Simulation summary

[a mean-field microkinetic model on optB88-vdW//rev-vdW-DF2 (worse than guessing on published processes)] thermal AB-cycle ALD of NbSi₂ (A = NbBr₅, B = Si₂H₆) on Si-terminated NbSi₂(101̄2), doses: 10 Pa for 2 s then 100 Pa for 10 s, with 5 s purges (remark: this model missed its lab check; some by-products' volatility is assumed; saturation is unsure, as dense layers rebuild the surface; no growth of NbSi2; that may be false, as this functional puts deposition too far uphill; the outcome rests on a by-product's vapour pressure, which is very unsure): net Nb deposition per ALD cycle at 100 °C = 0.00 atoms/nm², net Si deposition per ALD cycle at 100 °C = 0.00 atoms/nm²